Within PBE+U, Gd3Au4Zn7 in Immm, orthorhombic is found to have an enthalpy of formation of -0.5 eV per atom.
Within r²SCAN, HfSi5N8 in R-3m is found to have an enthalpy of formation of -1.0 eV per atom.
Within r²SCAN, ZrGe2SiO8 in Cmm2, orthorhombic is found to have an enthalpy of formation of -2.4 eV per atom.
B2 AuZn was studied in SevenNet-l3i5 (machine-learned potential), where its enthalpy of formation equals -0.2 eV per atom. Measurements on AuZn (Pm-3m) find a formation enthalpy of -46.1 kJ/mol, or -0.239 eV/atom (298 K).
Within LDA, Mo3ReS8 in Imm2, orthorhombic (remark: doubtful: it includes the strain energy of another functional's geometry) is found to have an enthalpy of formation of -0.9 eV per atom.
olivine-type CaMnGeO4 was studied in PBE+U, where its enthalpy of formation equals -2.6 eV per atom.
SnO in Pmn2_1, orthorhombic was studied in optB86b-vdW, where its enthalpy of formation equals -1.4 eV per atom. Experimentally, SnO (P4/nmm) has a formation enthalpy of -68.4 kcal/mol (single crystal, 298 K).
Within r2SCAN+rVV10, Ge2SSe in P1, triclinic is found to have an enthalpy of formation of -0.3 eV per atom.
L11 NiCu in R-3m, rhombohedral was studied in PBEsol, where its enthalpy of formation equals 0.0 eV per atom.
Within MACE-MPA-0 (machine-learned potential), CoRuAl2 in Fm-3m is found to have an enthalpy of formation of -0.7 eV per atom.
YSc4In3N8 in Pm, monoclinic was studied in PBE (remark: doubtful: it includes the strain energy of another functional's geometry), where its enthalpy of formation equals -1.0 eV per atom.
Cd2Zn2STe3 in Cm, monoclinic was studied in PBE+D3, where its enthalpy of formation equals -0.6 eV per atom.